Calculated properties

Formula & Case & Method & Remark & Result \\
\hline
amorphous oxide of In and Ga in the atomic ratio 1:2 & O atom (bonded to 2 In and 1 Ga at 1.82 to 2.24 Å), quenched sample no. 3, free of defects & r²SCAN with semicore states & such values missed their lab check; a learned potential made the glass & quadrupole coupling C_Q of ¹⁷O 5.44 MHz \\
amorphous Ga-Zn oxide (Ga:Zn = 1:5) & Zn atom (neighbours O at 1.93, 1.95 and 1.97 Å; H at 1.69 Å; nearest metal Zn at 2.63 Å; 1.69 Å from the defect) at interstitial H (charge -1; as H on metal; nearest metals Zn at 1.7 Å, Zn at 2.0 Å, Zn at 2.4 Å, Zn at 2.5 Å and Zn at 2.9 Å) & HSE06 ΔSCF on r²SCAN geometries & not checked against measurements; a learned potential made the glass; usually not the lowest form at this charge; without the cell's charged background, about 0.2 eV higher per unit of positive charge & core-level Zn 2p binding-energy shift (relative to its element's mean in the defect-free film) -0.19 eV \\
MgO (magnesium oxide) & Ag_Mg defect, spin magnetic moments of 1 and 2 μB in charge states +2 and +1, respectively & HISS & such values missed their lab check & emission width at 0 K (electron capture at charge +2) 0.79 eV \\
amorphous In-Ga-Zn oxide (In:Ga:Zn = 1:3:2) & Zn atom (bonded to 6 O; to 5 O without the defect; 3.45 Å from the defect) at interstitial H (charge -1; as a hydroxyl; nearest metals Ga at 2.3 Å, Zn at 2.5 Å, Zn at 3.0 Å, In at 3.2 Å and Zn at 3.4 Å) & LAK on r²SCAN geometries & such values missed their lab check; a learned potential made the glass; metals trap two of the electrons, and in HSE06 such forms are almost never as stable as charge +1; the sign means little, as η is near 1 & quadrupole coupling C_Q of ⁶⁷Zn -18.4 MHz \\
monoclinic hafnia & La_Hf–C_O complex, lowest-energy configuration for each charge state & r2SCAN & its two charges lie on unlike sites or axes; not checked against measurements & transition level above valence band (-1/-2) 2.78 eV; pressure coefficient of the transition level's height above the valence band (-1/-2) 26 meV/GPa; pressure coefficient of the transition level's depth below the conduction band (-1/-2) -20 meV/GPa \\
β-gallium(III) oxide & Au_Ga defect, Ga(oct) site, charge state 0, [defect] = 1 × 10²⁰ cm⁻³ & r²SCAN + T-matrix and Boltzmann transport & this method missed its lab check; the longest shear waves are probably too slow & mean phonon-defect scattering rate from the force-constant change alone (1 THz) 0.23 ns⁻¹ \\
Si-site As at the commensurate MoSi2(110)/TaN(0001) heterointerface, with tetragonal MoSi2 and N-terminated TaN of WC type & lowest-energy site, one solute atom per 0.71 nm², 4:9 surface unit cell match, twist angle 0.1°, TaN strain 2.8% and 2.5% & r2SCAN & an idealized interface, with no sites tried inside the TaN & shortest As-Mo distance from the solute 2.58 Å; shortest As-Si distance from the solute 2.58 Å; shortest As-N distance from the solute 3.43 Å; Bader charge of the As solute -0.49 e; Voronoi volume of the As solute 17.4 Å³ \\
am-In2O3 & In atom (bonded to 5 O and 1 H; to 6 O without the defect; 2.44 Å from the defect) at interstitial H (charge -1; as H on metal; nearest metals In at 2.0 Å, In at 2.1 Å, In at 2.4 Å, In at 2.8 Å and In at 3.3 Å) & r2SCAN & such values missed their lab check, which had only other elements; a learned potential made the glass; usually not the lowest form at this charge & quadrupole coupling C_Q of ¹¹⁵In 326 MHz; field-gradient asymmetry η 0.80 \\